Computed values

crystal & space group & method & intensity reflection coefficient at 450 nm [%] & intensity reflection coefficient at 550 nm [%] & intensity reflection coefficient at 633 nm [%] & intensity reflection coefficient at 650 nm [%] \\
\hline
Cu2Si & Cmmm & DFT-r2SCAN & 55 & 62 & 69 & 70 \\